{"compound": "Rb8Na16TaSb7Se32", "space_group": "I-42m, no. 121", "method": "HSEsol", "average volume per atom [A^3/atom]": 31.3}
{"compound": "TiSn2O6", "space_group": "P4_2/mnm, no. 136", "system": "point defect V_O^{×}, in the oxygen-rich limit", "method": "r2SCAN meta-GGA", "defect formation energy [eV]": 4.28}
{"compound": "Zn2SnS4", "space_group": "I-4, no. 82", "method": "DD-r²SCANH with spin-orbit coupling", "smallest vertical gap relative to the band gap Eg, both from DD-r2SCANH [eV]": 0.00}
{"compound": "K2MnO4", "space_group": "Pnma, no. 62", "system": "(011) surface", "method": "r2SCAN meta-GGA", "electron work function [eV]": 3.75}
{"compound": "Bi2SbSe", "space_group": "R-3m, no. 166", "system": "(01-15) surface", "method": "r²SCAN+rVV10", "γ_surf [J/m²]": 0.29}
{"compound": "BiRu2O6", "space_group": "P-31m", "method": "HSE06 hybrid DFT", "calculated smallest valence-to-conduction band separation at the same k-point [eV]": 0.68}
{"compound": "RbNdTe4", "space_group": "P4/nbm", "method": "HSE06+D3", "formation energy from the elements [eV atom⁻¹]": -1.15}
{"compound": "Eu3Tl2", "space_group": "C2/c, no. 15", "method": "r²SCAN+rVV10", "formation energy from the elements [eV atom⁻¹]": -0.45}
{"compound": "TlDyS2", "space_group": "R-3m, no. 166", "system": "(0001) surface", "method": "r²SCAN+rVV10", "remark": "4f levels left out", "EA (semi-local DFT) [eV]": 2.31, "semilocal IP [eV]": 4.03}
{"compound": "BaPd2S4", "space_group": "P21/m", "method": "r2SCAN meta-GGA", "shear modulus μ [GPa]": 21, "tensile modulus [GPa]": 56}
{"compound": "NaGeTaO5", "space_group": "C2/c", "method": "HSE06 hybrid DFT", "calculated smallest valence-to-conduction band separation at the same k-point [eV]": 5.16, "calculated band-gap energy (incl. SOC) [eV]": 5.14}
{"compound": "Cu2GaAlSe2S2", "space_group": "C2", "method": "HSE06 hybrid DFT", "calculated smallest valence-to-conduction band separation at the same k-point [eV]": 2.18, "calculated band-gap energy (incl. SOC) [eV]": 2.15}
{"compound": "Ti4C3O", "space_group": "R-3m, no. 166", "system": "(01-18) surface", "method": "RPBE", "non-dissociative N2 adsorption energy with the RPBE functional [eV]": -0.20}
{"compound": "Ti2CrRh", "space_group": "P4/mmm, no. 123", "system": "(100) surface", "method": "r2SCAN meta-GGA", "electron work function [eV]": 3.51}
{"compound": "Sr24Nb15O60(SeO4)", "space_group": "R3m, no. 160", "method": "r2SCAN meta-GGA", "remark": "the magnetic order is undecided", "magnetic moment per atom [μB/atom]": 0.01}
{"compound": "Hf6CN5", "space_group": "C2/m, no. 12", "method": "r2SCAN meta-GGA", "average volume per atom [A^3/atom]": 11.7}